Calculated properties

Ca3Cr2Si3O12 (space group Ia-3d) was studied in r²SCAN+U and HSE06, where its band center of the strongest IR absorption equals 820 1/cm, its IR intensity of the most intense mode equals 5303 km/mol, its IR intensity summed over all modes equals 16385 km/mol and its largest ω_LO among the polar modes equals 991 1/cm.

The O 1s core level of Ag2 Ni1 O2 (space group R-3m) was studied in r²SCAN+U, where its binding energy below the Fermi energy equals 527.97 eV.

Electrons in Ag5PTe2S4 (space group Amm2) was studied in r²SCAN + SOC (remark: The undoped crystal's own electrons and holes change the coefficient by 10 μV/K or more up to 10²⁰ per cm³ at 300 K, up to 10²⁰ at 600 K and up to 10²⁰ at 900 K, and the second set's often at heavier doping and lower temperature too. Those values hang on the overlap, and on giving electrons and holes the same relaxation time. r2SCAN can close a real gap. HSE06 gives these bands a gap of 0.16 eV), where its 300 K Seebeck coefficient when doped to 1e+18 carriers per cubic centimeter equals -133 μV/K, its 300 K Seebeck coefficient when doped to 1e+19 carriers per cubic centimeter equals -134 μV/K, its 300 K Seebeck coefficient when doped to 1e+20 carriers per cubic centimeter equals -105 μV/K and its 300 K Seebeck coefficient when doped to 1e+21 carriers per cubic centimeter equals 0 μV/K.

Ca1 F6 Li1 Ni1 (space group P-31c) was studied in r²SCAN+U, where its magnetization M equals 0.00 μB/atom.